Simulation summary

- amorphous indium zinc oxide with an atomic In:Zn ratio of 1:1, Zn atom (bonded to 4 O; to 5 O without the defect; 2.32 Å from the defect) at an O vacancy holding one H (charge +1; as H on metal; the missing O was bonded to 1 In and 3 Zn; nearest metals Zn at 2.0 Å, In at 2.2 Å, Zn at 2.3 Å, In at 3.0 Å and Zn at 3.1 Å): r2SCAN (remark: not checked against measurements; a learned potential made the glass; includes a lasting rearrangement of the glass; without the cell's charged background, about 0.2 eV higher per unit of positive charge; with the core hole its sign may differ) Zn 1s binding energy shift without final-state effects, relative to the Zn average in the defect-free film 0.26 eV, initial-state Zn 1s core-level shift (CLS) from the same atom's binding energy in the pristine structure 0.46 eV
- amorphous oxide with a metal composition of In:Ga:Zn = 1:3:2, Zn atom (bonded to 4 O; 3.36 Å from the defect) at interstitial H (charge -1; as a hydroxyl; nearest metals Zn at 2.4 Å, Ga at 2.4 Å, In at 2.7 Å, Zn at 2.8 Å and Zn at 2.8 Å): r2SCAN (remark: not checked against measurements; a learned potential made the glass; metals trap two of the electrons, and in HSE06 such forms are almost never as stable as charge +1; without the cell's charged background, about 0.2 eV higher per unit of positive charge; with the core hole its sign may differ) Zn 1s binding energy shift without final-state effects, relative to the Zn average in the defect-free film -0.15 eV, initial-state Zn 1s core-level shift (CLS) from the same atom's binding energy in the pristine structure -0.15 eV
- amorphous gallium zinc oxide with an atomic Ga:Zn ratio of 2:1, Zn atom (bonded to 4 O; 3.69 Å from the defect) at an O vacancy (charge 0; the missing O was bonded to 2 Ga and 1 Zn; nearest metals Ga at 1.5 Å, Ga at 1.6 Å, Zn at 1.6 Å, Zn at 3.7 Å and Ga at 3.8 Å): r2SCAN (remark: not checked against measurements; a learned potential made the glass; with the core hole its sign may differ) Zn 1s binding energy shift without final-state effects, relative to the Zn average in the defect-free film 0.02 eV, initial-state Zn 1s core-level shift (CLS) from the same atom's binding energy in the pristine structure 0.03 eV
- amorphous gallium zinc oxide with an atomic Ga:Zn ratio of 1:1, Zn atom (bonded to 4 O; 3.84 Å from the defect) at an O vacancy (charge +2; the missing O was bonded to 3 Ga; nearest metals Ga at 1.8 Å, Ga at 1.8 Å, Ga at 2.3 Å, Zn at 3.3 Å and Zn at 3.4 Å): r2SCAN (remark: not checked against measurements; a learned potential made the glass; includes a lasting rearrangement of the glass; without the cell's charged background, about 0.2 eV higher per unit of positive charge; with the core hole its sign may differ) Zn 1s binding energy shift without final-state effects, relative to the Zn average in the defect-free film -0.34 eV, initial-state Zn 1s core-level shift (CLS) from the same atom's binding energy in the pristine structure -0.23 eV
- amorphous oxide with a metal composition of In:Ga:Zn = 2:1:3, Zn atom (bonded to 4 O; 3.82 Å from the defect) (the higher in shift of 2 such) at interstitial H (charge +1; as a hydroxyl; nearest metals Ga at 2.4 Å, In at 2.5 Å, Zn at 2.6 Å, Zn at 2.7 Å and In at 3.2 Å): r2SCAN (remark: not checked against measurements; a learned potential made the glass; includes a lasting rearrangement of the glass; without the cell's charged background, about 0.2 eV higher per unit of positive charge; with the core hole its sign may differ) Zn 1s binding energy shift without final-state effects, relative to the Zn average in the defect-free film -0.15 eV, initial-state Zn 1s core-level shift (CLS) from the same atom's binding energy in the pristine structure -0.05 eV
- amorphous indium zinc oxide with an atomic In:Zn ratio of 1:2, Zn atom (bonded to 5 O; 3.78 Å from the defect) at an O vacancy holding one H (charge +1; as H on metal; the missing O was bonded to 2 In and 2 Zn; nearest metals Zn at 2.0 Å, In at 2.1 Å, Zn at 2.1 Å, In at 2.5 Å and Zn at 2.9 Å): r2SCAN (remark: not checked against measurements; a learned potential made the glass; without the cell's charged background, about 0.2 eV higher per unit of positive charge; with the core hole its sign may differ) Zn 1s binding energy shift without final-state effects, relative to the Zn average in the defect-free film -0.21 eV, initial-state Zn 1s core-level shift (CLS) from the same atom's binding energy in the pristine structure 0.03 eV
- amorphous gallium zinc oxide with an atomic Ga:Zn ratio of 1:2, Zn atom (bonded to 4 O; 3.78 Å from the defect) at interstitial H (charge -1; as a hydroxyl; nearest metals Ga at 2.4 Å, Ga at 2.5 Å, Zn at 2.8 Å, Ga at 2.8 Å and Zn at 3.3 Å): r2SCAN (remark: not checked against measurements; a learned potential made the glass; it may ionize in a larger cell; metals trap two of the electrons, and in HSE06 such forms are almost never as stable as charge +1; includes a lasting rearrangement of the glass; without the cell's charged background, about 0.2 eV higher per unit of positive charge; with the core hole its sign may differ) Zn 1s binding energy shift without final-state effects, relative to the Zn average in the defect-free film 0.07 eV, initial-state Zn 1s core-level shift (CLS) from the same atom's binding energy in the pristine structure 0.15 eV
- amorphous oxide with a metal composition of In:Ga:Zn = 1:1:2, Zn atom (bonded to 4 O; 2.95 Å from the defect) at an O vacancy with one H 2.4 Å away (charge -1; as H on metal; the missing O was bonded to 1 In, 1 Ga and 2 Zn; the metals nearest to the vacant site are Zn at 1.5 Å, Zn at 1.6 Å, In at 2.0 Å, Ga at 3.0 Å and Ga at 3.6 Å): r2SCAN (remark: not checked against measurements; a learned potential made the glass; it may ionize in a larger cell; metals trap two of the electrons, and in HSE06 such forms are almost never as stable as charge +1; includes a lasting rearrangement of the glass; without the cell's charged background, about 0.2 eV higher per unit of positive charge; with the core hole its sign may differ) Zn 1s binding energy shift without final-state effects, relative to the Zn average in the defect-free film -0.51 eV, initial-state Zn 1s core-level shift (CLS) from the same atom's binding energy in the pristine structure 0.02 eV